AgTaF$_{6}$ (silver hexafluorotantalate) [#132] was studied in GGA-PBEsol, where its ΔE$_{f}$ equals -2.7 eV/atom.

CuPtNi$_{2}$Al$_{2}$ [#38] was studied in r2SCAN meta-GGA, where its ΔE$_{f}$ equals -0.5 eV/atom.

Within GGA-PBEsol, Hf$_{2}$PdNi$_{3}$Al$_{2}$ [#156] is found to have a ΔE$_{f}$ of -0.7 eV/atom.

Within r2SCAN meta-GGA, Co$_{4}$PtNi$_{3}$ [#12] (remark: doubtful: it includes the strain energy of another functional's geometry) is found to have a ΔE$_{f}$ of 0.0 eV/atom.

Within MACE-MPA-0 (machine-learned potential), MgCo$_{2}$Cd [#123] (remark: not the ground state) is found to have a ΔE$_{f}$ of 0.3 eV/atom.

Within SCAN+rVV10, Pd4B [R-3m] (remark: doubtful: it includes the strain energy of another functional's geometry) is found to have a ΔE$_{f}$ of -0.2 eV/atom.

Hf$_{3}$Sn [#63] was studied in LAK (remark: doubtful: it includes the strain energy of another functional's geometry), where its ΔE$_{f}$ equals -0.1 eV/atom.

C26H26Br2N2Te3 [P-1] was studied in r2SCAN+D3(BJ) (remark: doubtful: it includes the strain energy of another functional's geometry), where its ΔE$_{f}$ equals 0.0 eV/atom.